| Crystal | Space group | Method | Remark | Result |
|---|---|---|---|---|
| monoclinic ZrI4 | C2/c | RPBE//rev-vdW-DF2 | not checked against measurements; has imaginary modes | Δ_fG at T = 200 °C, harmonic, referenced to Zr(s) + I2(g) at p(I2) = 1 bar -0.620 eV per atom; Δ_fG at T = 300 °C, harmonic, referenced to Zr(s) + I2(g) at p(I2) = 1 bar -0.559 eV per atom; Δ_fG at T = 400 °C, harmonic, referenced to Zr(s) + I2(g) at p(I2) = 1 bar -0.500 eV per atom |
| hexagonal Al5Mo | P6_322 | optB88-vdW//rev-vdW-DF2 | not checked against measurements | Gibbs free energy of formation at 200 °C (harmonic approximation) -0.211 eV per atom; Gibbs free energy of formation at 300 °C (harmonic approximation) -0.206 eV per atom; Gibbs free energy of formation at 400 °C (harmonic approximation) -0.201 eV per atom |